Compound & Symmetry & System & Functional & Result \\
\hline
Si2CGe & P63mc & - & PBEsol & lattice parameter a 3.414 Å; length of lattice vector c 11.85 Å \\
WMoO6 & - & Nb substituting for W in a sheet, 1 in 4 & PBEsol & lattice parameter a 3.739 Å; lattice parameter b 3.759 Å; thickness excluding van der Waals radii 6.412 Å; average bond length at the dopant site (5 nearest neighbors) 1.931 Å; relative variation of the area per atom 0.565 % \\